Q: What does r2SCAN on r2SCAN+rVV10 geometries give for the reaction Si-C + HF → Si-F + H-C of one molecule with one Si-C bond in amorphous Si₄₆N₃₂C₂₆H₂₈ (SiCN:H, [H] = 21 at.%) (attack at Si with 2 N and 2 C nearest neighbors, breaking a typical 1.91 Å bond to C, which has 4 Si neighbors and bond angles of 98°, 118° and 137° with that bond) (remark: barely checked against measurements; the glass is a bond-switching model; this glass's gap and easiest reactions may be those of defects; probably about 0.2 eV too low, to judge by coupled cluster on molecules)?
A: The reaction barrier measured from the free molecule and the empty glass is 0.95 eV and the ΔE‡ relative to the molecule's lowest minimum beside the bond is 0.59 eV.

Task: estimate the PBE0-D3(BJ) on r2SCAN+rVV10 geometries result for the reaction Sr-O + H2O → Sr-OH + H-O of one molecule with one Sr-O bond in SrTiO₃ in non-crystalline form (a single bond of length 2.63 Å selected for low TS energy, target Sr bound to 7 O, departing O bound to 1 Ti plus 3 Sr at 90°, 118° and 145° from the bond) (remark: barely checked against measurements; a learned potential made the glass; other bonds change too; probably about 0.2 eV too low, to judge by coupled cluster on molecules; the search is unsure in glasses with a metal; the attacked bond doesn't fully break).
Answer: reaction barrier measured from the free molecule and the empty glass -1.02 eV